Calculated properties

Task: estimate the r²SCAN result for YSc4Ag5 (P4/mmm, no. 123).
Answer: avg. Bader vol. (Y) 17.1 Å3, avg. Bader vol. (Sc) 12.2 Å3 and avg. Bader vol. (Ag) 28.2 Å3

Q: What does r²SCAN give for Y5SnSi2 (I4/mcm)?
A: The compression modulus is 65 GPa.

Task: estimate the r²SCAN result for Mg5Pt3 (I4/mcm, no. 140).
Answer: avg. Bader vol. (Mg) 6.0 Å3 and avg. Bader vol. (Pt) 36.3 Å3

Task: estimate the r²SCAN result for Nb6SnTe (Pm-3, no. 200).
Answer: 11 component of the elastic stiffness tensor in Voigt notation 325 GPa, 12 component of the elastic stiffness tensor in Voigt notation 102 GPa and 44 component of the elastic stiffness tensor in Voigt notation 70.2 GPa

Task: estimate the r²SCAN result for Sc7Ru2Te2 (Imm2, no. 44).
Answer: Fermi-level density of states 0.54 per eV per atom

Q: What does r²SCAN+U give for FrEu2Cr2F11 (I4/mmm, no. 139)?
A: The closest Cr–F contact distance is 1.90 angstrom, the closest Eu–F contact distance is 2.63 angstrom and the closest Fr–F contact distance is 3.08 angstrom.

Q: What does r²SCAN give for Fe2Zn (I41/amd, no. 141)?
A: The avg. Bader vol. (Fe) is 12.2 Å3 and the avg. Bader vol. (Zn) is 12.5 Å3.

Task: estimate the r²SCAN result for Ag6Ga3Al2 (R-3m, no. 166).
Answer: intensity reflection coefficient at 450 nm 79 %, intensity reflection coefficient at 550 nm 80 %, intensity reflection coefficient at 633 nm 78 % and intensity reflection coefficient at 650 nm 78 %

Task: estimate the r²SCAN result for Ni2RhGa (P4/mmm, no. 123).
Answer: normalized volume derivative of the magnetic moment, (V/M)(dM/dV) 2.45 and bulk modulus B 202 GPa

Q: What does r²SCAN give for SrIn2 (P63/mmc, no. 194)?
A: The Vzz(Sr) is 0.58 ×10²¹ V/m², the η of the EFG at Sr is 0.00, the unsigned quadrupole coupling constant (QCC) of Sr is 4.28 MHz, the highest ν_NQR(Sr) is 0.714 MHz, the Vzz(In) is 4.97 ×10²¹ V/m² and the η of the EFG at In is 0.00.

Task: estimate the r²SCAN result for Y12Zn6Sn (Im-3, no. 204).
Answer: ε″ (interband, 0.5 eV) 68, ε″ (interband, 0.75 eV) 55, ε″ (interband, 1 eV) 37, ε″ (interband, 1.25 eV) 23, ε″ (interband, 1.5 eV) 20 and ε″ (interband, 2 eV) 21

Q: What does HSE give for Rb4La3YS8 (R-3m, no. 166)?
A: The theoretical E_gap is 3.36 eV.